Within BEEF-vdW, a substitutional Ga impurity at the Sn site (GaSn) (site 4 of 4) in Pd3Au4AgSn8 [P-3m1, trigonal] (1 of 24 replaced) is found to have a density of states N(E) averaged over approximately EF ± 0.4 eV of 0.380 states/eV per atom.
Within HSE06 hybrid DFT, V6IrGa [Pm-3, cubic] is found to have a density of states N(E) averaged over approximately EF ± 0.4 eV of 0.643 states/eV per atom.
Within rVV10, PtSeTe [P3m1] is found to have a density of states N(E) averaged over approximately EF ± 0.4 eV of 0.386 states/eV per atom.
Within HSE06 hybrid DFT, a substitutional Cd impurity at the In site (CdIn) (next to 3 Ag and 9 In) in Ag3In4Sn [P3m1, trigonal] (1 of 16 replaced) (remark: doubtful) is found to have a density of states N(E) averaged over approximately EF ± 0.4 eV of 0.321 states/eV per atom.